Calculated properties

[GGA-PBEsol] trigonal InGaPAs (space group P3m1), -2.4% biaxial strain in the (0001) plane: E_strained − E_unstrained = 12.70 meV/atom, mean biaxial stress (tension positive) = -3.607 GPa